Calculations on CaZrAg2Pb2 [P-62m] (at 6 GPa) with r2SCAN yield a volume of 22.1 A^3/atom.